Calculated properties

Calculations on hcp platinum in #194 (+1.5% (0001) biaxial strain) with EAM (force field) yield an E(ε) − E(0) of 5.030 meV per atom and a mean in-plane stress σ_∥ (positive = tensile) of 3.717 GPa. With GFN1-xTB (tight binding), we obtain for trigonal ReMoW₂Se₈ in #156 (at 4 gigapascals) a density of states within about 0.4 eV of the Fermi energy of 0.284 states/eV per atom.